Calculated properties

Sn₂PtS₃Se₃ in No. 8 was studied in r²SCAN, where its hole mass (harmonic mean over directions) equals 0.665 m_e.

Within r²SCAN, Cl substituting for B in TiNbB4 in P6/mmm (1 in 16) is found to have a density of states within about 0.4 eV of the Fermi level of 0.289 states/eV per atom.